Simulation summary

With r2SCAN+rVV10, we obtain for polar orthorhombic (Pca21) HfO<sub>2</sub> with In on 18.8% of the cation sites and compensating vacancies on 4.69% of the O sites (σ = 0, Hf<sub>26</sub>In<sub>6</sub>O<sub>61</sub> SQS (one configuration), homogeneous P reversal through Pbcm, O anions traversing the metal planes) a cell volume per cation at the saddle point of 33.28 Å^3 and a theoretical E<sub>g</sub> (at the transition state) of 2.99 eV. With LAK on r2SCAN geometries, we obtain for tetragonal SnO<sub>2</sub> (P42/mnm) with 2.08% of the O atoms replaced by F (1.1×10²¹ cm⁻³) (neutral dopants arranged periodically, fixed undoped r2SCAN cell, without spin-orbit interaction) (remark: not checked against measurements) a theoretical bandgap of the undoped material of 2.197 eV. Calculations on an isolated pair of neutral Br and Hf atoms (lowest electronic state found, relative to the separate atoms) with scalar-relativistic Hartree-Fock (remark: not checked against measurements) yield an interatomic potential at 0.8 Å of 517.0 eV, an interatomic potential at 0.9 Å of 322.5 eV and an interatomic potential at 1 Å of 206.9 eV. With rev-vdW-DF2//r2SCAN+rVV10, we obtain for O<sub>2</sub> adsorbed on α-cristobalite SiO<sub>2</sub>(101) with 4.9 Si-CH<sub>3</sub> per nm² (associative (non-dissociative) adsorption at 0.61 nm⁻²) (remark: not checked against measurements; at best metastable, as a reacted form is lower in r2SCAN+rVV10) an electronic adsorption energy ΔE<sub>ads</sub>, exothermic negative of -0.08 eV. With hybrid DFT (HSE06), we obtain for substitutional Mo on the Hf site (Mo<sub>Hf</sub>) in monoclinic HfO<sub>2</sub> (space group No. 14) (lowest-energy structure taken separately for each charge) (remark: the supercell may bias an open shell's anisotropy; not checked against measurements) a lowest eigenvalue of the elastic dipole tensor in charge state 0 (positive for lattice expansion) of -5.7 eV, an intermediate principal elastic dipole component, charge 0 (sign convention: positive = expansive) of -4.8 eV and a maximum eigenvalue of the elastic dipole tensor P<sub>ij</sub> for q = 0 (positive = expansive) of -2.7 eV. With r2SCAN+rVV10, we obtain for one H2 molecule in a-C:H (36 at.% H, C<sub>96</sub>H<sub>54</sub>) (one simulation cell's bottleneck, ring of 23 C atoms, centered 1.64 Å from the closest atom of the pristine glass, closest contact H···H = 1.73 Å) (remark: the glass is a bond-switching model) a length of the diffusive jump over the energy barrier of 3.1 Å, a max. net displacement of a matrix atom in the diffusion jump of 0.2 Å, a hopping barrier for that one jump from its shallower minimum, using coarser settings of 0.22 eV and an energy barrier for that single jump from its lower-energy side at coarser settings of 0.43 eV. With RPBE//rev-vdW-DF2, we obtain for atomic Br adsorbed on Mo/Si-terminated tetragonal MoSi2(110) (remark: the same calculation in rev-vdW-DF2 missed its lab check) an adsorbate binding energy (negative = attractive) of -2.80 eV and a formation energy relative to HBr(g) and H<sub>2</sub>(g) of -1.20 eV. Calculations on the H–vacancy complex (H<sub>i</sub>–V<sub>O</sub>) in hexagonal La<sub>2</sub>O<sub>3</sub> (charge -2, spin 3/2, on the O site with 4 La at a mean 2.39 Å, about C3v symmetry, nucleus: La with 1 H at 2.33 Å and 6 O at 2.37 to 2.90 Å, 3.78 Å from the atom with the most spin, mean of 3 alike) with r2SCAN on HSE06 geometries (remark: hardly checked against measurements for such a metal; the ground state is unsure; the orbital term is left out, and may be large; the isotropic part lacks core polarization) yield a ¹³⁹La isotropic hyperfine coupling constant of 81.7 MHz and a lanthanum-139 axial hyperfine parameter b (with A∥ = a + 2b) of 5.69 MHz. Calculations on an O atom (bonded to 3 In and 1 Ga at 1.87 to 2.45 Å) in a-InGaO (In:Ga = 3:1) (pristine structure from quench run 2) with LAK on r2SCAN geometries (remark: such values missed their lab check; a learned potential made the glass) yield a ¹⁷O NMR quadrupolar coupling parameter C_Q of 2.39 MHz. Calculations on dichlorobis(cyclopentadienyl)hafnium adsorbed on Cu2O(100) with 5.6 bridging OH per nm² (a model of copper's native oxide) (1.43 nm² cell) with r2SCAN+rVV10 yield a dipole moment change per cell upon adsorption (positive end outward = positive) of 0.34 e Å, a shift in the adsorption energy due to zero-point vibrations of 0.02 eV and an adsorption entropy ΔS<sub>ads</sub> at 250 °C and 1 bar, harmonic approximation of -204 J/(mol K). With r2SCAN+rVV10, we obtain for TiCl<sub>4</sub>(ads) on clean Ir(111) (associative (non-dissociative) adsorption at 0.98 nm⁻²) an energy cost of deforming the surface to its adsorbed geometry of 0.27 eV, an E(adsorbate in adsorbed geometry) − E(relaxed free adsorbate) of 3.01 eV, an interaction energy (E<sub>int</sub>) of the distorted fragments, adsorbate and surface of -5.64 eV, a ΔE<sub>c</sub>,nl on adsorption (nonlocal dispersion term) of -0.80 eV, a zero-point energy change upon adsorption (ΔZPE) of 0.02 eV and a top harmonic vibrational wavenumber of the adsorbate of 436 cm-1. With HISS + transition-state theory with a kT/h prefactor, we obtain for near-interfacial V_O in an amorphous HfO<sub>2</sub>/InGaZnO<sub>4</sub> bilayer, both layers amorphous (1.5 Å into the amorphous HfO2 from interface 2, total charge +1, reaction: H in the O vacancy → the vacancy + H on a nearby anion) (remark: one path at one site in one model; not checked against measurements) a decadic logarithm of the forward rate constant in 1/s, corrected for zero-point energy, at 125 °C of -2.2, a decadic logarithm of the forward rate constant in 1/s, corrected for zero-point energy, at 400 °C of 4.2, a log10 of the ZPE-corrected reverse rate constant in s⁻¹ at 125 °C of 2.6 and a log10 of the ZPE-corrected reverse rate constant in s⁻¹ at 400 °C of 7.0.